{"formula": "Ba2CaO3", "sg": "P-3m1", "xc": "r2SCAN", "W_adh with Ag(001) (DFT, r²SCAN) [J/m²]": 0.35}
{"formula": "hexagonal SrAgP(10-10)/cubic SiGe(110) heterointerface", "xc": "r2SCAN+rVV10 with HSE06 band edges", "hole barrier from SrAgP into SiGe [eV]": 0.131, "electron barrier from SiGe into SrAgP [eV]": 0.0653}
{"formula": "Ba2CuO3", "sg": "Immm", "case": "(110) face", "xc": "r2SCAN", "surface energy [J/m²]": 0.6}
{"formula": "cubic Au(111)/cubic K3AuO(110) junction", "xc": "r2SCAN+rVV10", "remark": "this method failed a lab check: work of separation", "work of separation (WoS) [J/m²]": 0.612}
{"formula": "InxGa1−xP (x = 0.5)/In0.5625Al0.4375As0.125P0.875 heterojunction, strained to GaAs (001)", "xc": "HSE06+SOC", "electron barrier from In0.5Ga0.5P into In0.5625Al0.4375As0.125P0.875 [eV]": 0.0939, "hole barrier from In0.5Ga0.5P into In0.5625Al0.4375As0.125P0.875 [eV]": 0.0899, "calculated band gap of In0.5Ga0.5P [eV]": 1.94, "calculated band gap of In0.5625Al0.4375As0.125P0.875 [eV]": 2.12}
{"formula": "cubic Rh(111)/cubic Rb2PtCl6(111) junction", "xc": "r2SCAN+rVV10", "remark": "this method failed a lab check: work of separation", "work of separation (WoS) [J/m²]": 0.877}
{"formula": "Pb3V2O8", "sg": "R-3m", "xc": "r2SCAN", "magnetic moment per atom [μB/atom]": 0.0}
{"formula": "tetragonal PbTiO3(100)/cubic CdTe(110) heterointerface", "xc": "r2SCAN+rVV10 with HSE06 band edges", "hole barrier from PbTiO3 into CdTe [eV]": -1.47, "electron barrier from CdTe into PbTiO3 [eV]": 0.0957}
{"formula": "1L-MoTe2/1L-Bi2Te2Se", "xc": "r2SCAN+rVV10 with HSE06 band edges", "remark": "unreliable, as it has next to no gap", "electron barrier from Bi2Te2Se into MoTe2 [eV]": 1.21}
{"formula": "trigonal CaZn2P2(10-11)/monoclinic As2Te3(001) junction", "xc": "r2SCAN+rVV10", "work of separation (WoS) [J/m²]": 0.552, "closest atomic contact across the interface [angstrom]": 3.22, "interface dipole [eV]": -0.365}
{"formula": "rhombohedral KNO3(11-20)/cubic PbTe(111) heterointerface, lattice match 2", "xc": "r2SCAN+rVV10 with HSE06 band edges", "hole barrier from KNO3 into PbTe [eV]": -3.81, "electron barrier from PbTe into KNO3 [eV]": 0.857}
{"formula": "cubic TaC(100)/tetragonal LaCuOS(001) junction", "xc": "r2SCAN+rVV10", "closest atomic contact across the interface [angstrom]": 1.96, "interface dipole [eV]": -0.644}
{"formula": "hexagonal Zr5Ge3(0001)/hexagonal Ru(0001) junction", "xc": "r2SCAN+rVV10", "work of separation (WoS) [J/m²]": 4.03, "closest atomic contact across the interface [angstrom]": 2.47, "contact potential difference Φ(Zr5Ge3) − Φ(Ru) [eV]": -1.09}
{"formula": "cubic Nb(110)/orthorhombic Cu3Sn(100) junction", "xc": "r2SCAN+rVV10", "work of separation (WoS) [J/m²]": 3.40, "closest atomic contact across the interface [angstrom]": 2.59, "contact potential difference Φ(Nb) − Φ(Cu3Sn) [eV]": -0.0584}
{"formula": "cubic Au(100)/tetragonal NdOCl(001) junction", "xc": "r2SCAN+rVV10", "remark": "this method failed a lab check: work of separation", "work of separation (WoS) [J/m²]": 0.430}
{"formula": "Fm-3m K2SiF6(111) on P-3m1 HfS2(0001)", "xc": "r2SCAN+rVV10 with HSE06 band edges", "hole barrier from K2SiF6 into HfS2 [eV]": -2.95, "electron barrier from HfS2 into K2SiF6 [eV]": 5.40}